Simulation summary

| formula | symmetry | theory | remark | AlN–GaN mixing energy (F-43m endmembers as reference) [meV/atom] |
|---|---|---|---|---|
| cubic ordered Al0.25Ga0.75N | P-43m | WC | doubtful: it includes the strain energy of another functional's geometry | 0.960 |
| CuAu-ordered AlGaN2 | P-4m2 | PBEsol+D3(BJ) | doubtful: it includes the strain energy of another functional's geometry | 1.835 |